First-principles data

- hexagonal LuNi4B in P6/mmm, (10-10)-oriented single crystal, current in the (10-10) plane at 90° to [-12-10], completely diffuse boundary scattering at the surfaces: r²SCAN + a Boltzmann size-effect model (remark: not checked against measurements; its bulk resistivity comes from a calculation that missed its lab check) 295 K resistivity of a 5 nm-thick film 14.3 μΩ cm, 295 K resistivity of a 10 nm-thick film 12.1 μΩ cm, 295 K resistivity of a 20 nm-thick film 11.0 μΩ cm
- tetragonal Ta3B2 in P4/mbm, (110)-oriented single crystal, current in the (110) plane at 90° to [001], completely diffuse boundary scattering at the surfaces: r²SCAN + a Boltzmann size-effect model (remark: not checked against measurements; its bulk resistivity comes from a calculation that missed its lab check) 295 K resistivity of a 5 nm-thick film 22.8 μΩ cm, 295 K resistivity of a 10 nm-thick film 17.2 μΩ cm, 295 K resistivity of a 20 nm-thick film 14.1 μΩ cm